Computed values

With rev-vdW-DF2//r2SCAN+rVV10, we obtain for the reaction OH(surface) + HCl(g) → Cl(surface) + H2O(g) on rearranged form of hydroxylated hexagonal La2O3(0001), with OH, after replacing 5.0 OH per nm² by Cl (1.20 nm² cell) (remark: not checked against measurements; a rebuilt layer, which a real surface needn't reach) a mean reaction energy (from zero up to this coverage) of -0.89 eV and a mean reaction energy (from 2.5 per nm² up to this coverage) of -0.77 eV.
Calculations on the reaction [C5H7O2]* + HfCl4 → Cl* + [C5H7O2]HfCl3* at a full inhibitor layer of acetylacetone (enol) (bound by Hacac + OH* → C5H7O2* + H2O; 2.0 per nm²) on amorphous TiO2 surface with an OH density of 4.1 nm⁻² (1.46 nm² supercell) with HSE06-D3(BJ)//r2SCAN+rVV10 (remark: not checked against measurements; one patch of a glass that a learned potential made) yield a reaction energy (from the separated reactants to the adsorbed products) of -1.32 eV.
With HSE06 on r2SCAN geometries, we obtain for an O atom (bonded to 1 In and 2 Zn; to 1 In and 3 Zn without the defect; 2.94 Å from the defect) at an O vacancy (charge 0; the missing O was bonded to 1 In and 3 Zn; nearest metals Zn at 1.6 Å, Zn at 1.7 Å, In at 2.2 Å, Zn at 2.6 Å and Zn at 3.1 Å) in a-In-Zn-O (cation ratio In:Zn = 1:5) (remark: such values missed their lab check; a learned potential made the glass) a quadrupole coupling C_Q of ¹⁷O of 4.32 MHz.
With LC-ωPBE-D3(BJ)/SMD//B3LYP-D4, we obtain for the OH⁻-induced splitting of the Si–N bond of the water-solvated silicon nitride cluster Si(NH2)2F-NHSiH3 (2 additional explicit H₂O, etchant at 1 mol L⁻¹, associative reaction path) (remark: this method missed its lab check; ωB97M-V's Si-N barriers are far below those from measured etch rates) a Gibbs energy barrier at 25 °C (largest rise from the reactants or any minimum reached first) of 57.3 kJ/mol and a log10 of the Eyring rate per bond in s⁻¹ (25 °C, 1 mol/L of etchant) of 2.8.
Calculations on the cleavage of the Zn–O bond in the Zn(OH)(H2O)2–OGa(OH)2(H2O) cluster (a model of In, Ga, Zn or Sn oxide, e.g. IGZO or ITO) by aqueous OH⁻ (hydrolysis in 1 M etchant with 3 extra explicit solvent waters) with r2SCAN-D4/SMD//B3LYP-D4 (remark: this method missed its lab check; the metal has fewer neighbors than in many solids, so may react far more easily than its film; the metal may hold too few waters; ωB97M-V's barriers on metals are below measured ones; forms with a further bridge, which can be much lower, were left out) yield a Gibbs energy barrier at 25 °C (largest rise from the reactants or any minimum reached first) of 26.9 kJ/mol and a log10 of the Eyring rate per bond in s⁻¹ (25 °C, 1 mol/L of etchant) of 8.1.
Calculations on the 8-formula-unit perovskite SrTiO3 cell containing 1 Ti in place of Sr and 1 vacant Sr site (space group P1, fully optimized lattice, most stable atomic arrangement found) with r2SCAN+rVV10 (remark: not checked against measurements; functionals give different space groups) yield an effective coordination number of Ti of 5.2, a largest displacement of Ti from its ideal site of 1.15 Å and a largest displacement of O from its ideal site of 0.63 Å.
Calculations on the gas-phase DEA pathway from C2H3F to the fragment anion CH2⁻ and its neutral counterpart CHF (parent molecule: fluoroethylene) with r2SCAN-D4//ωB97X-D3(BJ) (remark: not checked against measurements) yield a thermochemical threshold energy at 0 K of 6.24 eV.
Calculations on monoclinic Hf0.5Zr0.5O2, space group P21/c, doped with yttrium (6.25% of cation sites) and containing 1.56% compensating oxygen vacancies (epitaxial constraint: polar phase (001), biaxial strain +1%, orientation of lowest energy for this phase, 1 SQS, Hf15Zr15Y2O63) with r2SCAN+rVV10 yield a volume per cation site of 35.23 Å³ and a mean in-plane stress (positive if tensile) of 2.8 GPa.